Within r2SCAN, C14 Laves phase Cu3Mg2Si (remark: not checked against measurements) is found to have a G/A (ballistic) across (0001) of 0.655 ×10¹⁵ S/m², a G/A (ballistic) across (10-10) of 0.397 ×10¹⁵ S/m², a G/A (ballistic) across (11-20) of 0.414 ×10¹⁵ S/m², a G/A (ballistic) across (10-11) of 0.484 ×10¹⁵ S/m² and an orientation-averaged ballistic conductance per unit area of 0.512 ×10¹⁵ S/m².

Within LDA on rescaled PBEsol geometries, the (7 -1 1) facet of aluminium (Fm-3m) (unreconstructed, vicinal to (100)) (remark: not checked against measurements) is found to have a workfunction of 4.37 eV.